compound	symmetry	system	lab value	method	remark	result
m-zirconia	-	La-for-Zr substitution, total spin moment of 2 μB in the +1 charge state and 1 μB in the 0 charge state	-	HSE	the same atoms are lower as another defect; the host itself traps this carrier about as well	ε(0/1+) − Ev 0.39 eV; Ec − ε(0/1+) 4.90 eV
an extra Co atom in amorphous ZnSnO3	-	mean over cells' lowest sites	-	r²SCAN+rVV10 on r²SCAN geometries	not checked against measurements; a learned potential made the glass; charge or spin leaves the guest in some cells	ε(2+/3+) − Ev 0.54 eV
MgZn3Se4	P-43m	interstitial Ti, an ordered alloy	-	DD-RSH-CAM	a lower state may be missing; less sure for a partly filled d or f shell; this method missed its lab check	ε(2+/3+) − Ev 0.30 eV; Ec − ε(2+/3+) 3.07 eV; ε(1+/2+) − Ev 2.36 eV; Ec − ε(1+/2+) 1.01 eV
diamond cubic Si	Fd-3m	N on Si's site next to Sn on Si's site, net spin 0 μB at charge +1 and 1 μB at charge 0	-	r²SCAN	this method missed its lab check	ε(0/1+) − Ev 0.43 eV; Ec − ε(0/1+) 0.35 eV
indium phosphide	-	Rh-for-In substitution, most stable configuration of each charge state	InP (F-43m): defect level above the valence band = 0.73 eV (for Rh, single acceptor, substitutional on cation site, hole trap, approximate, deep level transient spectroscopy)	DD-r²SCAN	the spin is unsure	ε(1−/0) − Ev 0.83 eV; pressure coefficient of ε(0/-1) − EV 13 meV/GPa; pressure derivative of the (0/-1) level depth below the conduction-band minimum 74 meV/GPa
normal spinel magnesium aluminate	-	Pt interstitial defect	-	r²SCAN with HSE06 band edges	a lower state may be missing; spin-orbit coupling matters here, and is left out; less sure for a partly filled d or f shell; the host's gap may be too narrow	ε(1+/2+) − Ev 2.98 eV; Ec − ε(1+/2+) 4.21 eV; ε(0/1+) − Ev 3.50 eV; Ec − ε(0/1+) 3.68 eV
alpha-quartz SiO2	P3221	C on O's site next to Ge on Si's site, in its lowest form at each charge	-	DD-r²SCAN	its two charges lie on unlike sites or axes; not checked against measurements	ε(2−/1−) − Ev 7.73 eV; pressure coefficient of ε(-1/-2) − EV -21 meV/GPa; pressure derivative of the (-1/-2) level depth below the conduction-band minimum 150 meV/GPa
InAl3As4	P-43m, no. 215	S-for-As substitution, ordered phase of the alloy	-	r²SCAN with HSE06 band edges	a charge may not be stable; this method missed its lab check	ε(1−/1+) − Ev 2.08 eV; Ec − ε(1−/1+) 0.07 eV